Simulation summary

Calculations on LiBi4Sb4InTe14 (P2/m) with MACE-MPA-0+D3(BJ) (machine-learned potential) yield a ΘD (elastic) of 168.1 K.
Calculations on Li4PH (I41/a) with vdW-DF2 yield a ΘD (elastic) of 555.7 K.
Calculations on Ga4PAs2Sb (Cm) with GGA-PBE (remark: doubtful) yield a ΘD (elastic) of 315.9 K.
With GGA-PBE, we obtain for YGaAlN3 (Cm) a ΘD (elastic) of 525.3 K.
Calculations on BaSrCoNiO5 (Pmmm) with SevenNet-0 (machine-learned potential) yield a ΘD (elastic) of 364.2 K.
Calculations on BaSrHfTiO6 (F-43m) with MACE-MPA-0 (machine-learned potential) yield a ΘD (elastic) of 529.1 K.
Calculations on GaSc2SbSeTe5 (Pm) with SevenNet-0 (machine-learned potential) yield a ΘD (elastic) of 113.5 K.
Calculations on Mg3CdO4 (P3m1) with SevenNet-0 (machine-learned potential) yield a ΘD (elastic) of 419.4 K.
With SevenNet-0+D3(BJ) (machine-learned potential), we obtain for Na2Li4CdCl8 (I4/mmm) a ΘD (elastic) of 306.4 K.
With PET-OMat-S (machine-learned potential), we obtain for HfGe2Si3N8 (Cm) a ΘD (elastic) of 773.5 K.
With MACE-MPA-0 (machine-learned potential), we obtain for InScGaAlO6 (R3) a ΘD (elastic) of 590.1 K.
With GFN1-xTB (tight binding), we obtain for In4PAs3 (Pmm2) a ΘD (elastic) of 187.1 K.